Simulation summary

Calculations on NiIrSi (F4̄3m, no. 216) with r2SCAN yield an E_f of -0.6 eV per atom.